## GeAsSe [C2/m, monoclinic], 2D slab, number of layers: 5
DFT-LDA results
E$_{vac}$ − E$_{VBM}$: 4.59 eV

## Ba2InO3F [P4/nmm], (100) surface, 4.2 Å film
DFT (r2SCAN) results
E$_{vac}$ − E$_{VBM}$: 4.49 eV

## Pb3SnSe4 [P4/mmm], (110) surface, 12.1 Å film
DFT-LDA results
E$_{vac}$ − E$_{VBM}$: 4.51 eV

## K2Ag2GeS4 [Fddd], (001) surface, 5.2 Å film
DFT (PBEsol) results
E$_{vac}$ − E$_{VBM}$: 5.12 eV

## CsBr (cesium bromide), (10$\bar{1}$0)-cut slab, ≈13 Å thick, Cs → K substitution at the outermost Cs sites
DFT (PBEsol) results
E$_{vac}$ − E$_{VBM}$: 5.42 eV

## CuLa$_{3}$O$_{6}$, (110)-cut slab, approximately 10 Å thick, indexed in the ordered unit cell, with S on the outermost O sites
DFT (r2SCAN) results
E$_{vac}$ − E$_{VBM}$: 5.86 eV

## AlB2P2As [C2], (100) surface, 10.3 Å film
DFT-LDA results
E$_{vac}$ − E$_{VBM}$: 4.97 eV

## BSe (boron monoselenide) [P$\bar{3}$m1, trigonal], 2D slab, number of layers: 3
r²SCAN+D4 results
E$_{vac}$ − E$_{VBM}$: 5.33 eV

## CdRb$_{2}$O$_{2}$ [Pbcn, orthorhombic], (0 0 1)-oriented surface, thickness t = 9.4 Å
hybrid DFT (HSE06) results
E$_{vac}$ − E$_{VBM}$: 3.94 eV

## InTlF$_{3}$ [C2/m, monoclinic], (1 1 0)-oriented surface, thickness t = 4.2 Å
DFT (PBEsol) results
E$_{vac}$ − E$_{VBM}$: 6.44 eV

## Sn$_{2}$Ca$_{6}$O [P$\bar{3}$m1, trigonal], (10$\bar{1}$0)-oriented surface, thickness t = 11.9 Å
DFT (r2SCAN) results
E$_{vac}$ − E$_{VBM}$: 3.61 eV

## TlAsTe$_{2}$ [R3m, rhombohedral], (11$\bar{2}$0)-oriented surface, thickness t = 6.2 Å
hybrid DFT (HSE06) results
E$_{vac}$ − E$_{VBM}$: 5.05 eV

## chalcopyrite silver indium selenide [I$\bar{4}$2d, tetragonal], (1 1 0)-oriented surface, thickness t = 6.4 Å
DFT-LDA results
E$_{vac}$ − E$_{VBM}$: 5.89 eV

## NaScGe2O6 [C2/c], (001) surface, 10.7 Å film
DFT-LDA results
E$_{vac}$ − E$_{VBM}$: 5.97 eV

## Zn$_{2}$CdMgO$_{4}$ [I$\bar{4}$m2, tetragonal], (1 0 0)-oriented surface, thickness t = 8.8 Å
r²SCAN+D3(BJ) results
E$_{vac}$ − E$_{VBM}$: 4.68 eV

## orthorhombic silicon diphosphide [Pnma, orthorhombic], 2D slab, 1L
HISS results
E$_{vac}$ − E$_{VBM}$: 6.44 eV

## Sr$_{2}$GeNAs [P2$_{1}$/m, monoclinic], (0 1 0)-oriented surface, thickness t = 7.9 Å
DFT (r2SCAN) results
E$_{vac}$ − E$_{VBM}$: 2.94 eV

## Sn$_{2}$BaTe$_{3}$ [Pmc2$_{1}$, orthorhombic], (1 1 0)-oriented surface, thickness t = 8.2 Å
DFT (r2SCAN) results
E$_{vac}$ − E$_{VBM}$: 4.51 eV

## Gd$_{2}$Te$_{3}$ (gadolinium(III) telluride) [Pnma, orthorhombic], (1 0 0)-oriented surface, thickness t = 11.9 Å
hybrid DFT (HSE06) results
E$_{vac}$ − E$_{VBM}$: 6.23 eV

## hexagonal potassium bismuthide [P6$_{3}$/mmc, hexagonal], (0001)-oriented surface, thickness t = 21.7 Å
DFT-LDA results
E$_{vac}$ − E$_{VBM}$: 1.77 eV

## Bi$_{2}$BaO$_{4}$ [C2/m, monoclinic], 2D slab, 1L
TASK results
E$_{vac}$ − E$_{VBM}$: 4.72 eV

## GaInSb$_{2}$ [Pmn2$_{1}$, orthorhombic], (1 0 0)-oriented surface, thickness t = 11.1 Å
HSEsol results
E$_{vac}$ − E$_{VBM}$: 4.90 eV

## CoLaC$_{2}$ [Amm2, orthorhombic], (1 1 0)-oriented surface, thickness t = 11.8 Å
r²SCAN+rVV10 results
E$_{vac}$ − E$_{VBM}$: 3.06 eV

## ZnFrAs [P$\bar{6}$m2, hexagonal], (11$\bar{2}$0)-oriented surface, thickness t = 8.5 Å
DFT (PBEsol) results
E$_{vac}$ − E$_{VBM}$: 3.32 eV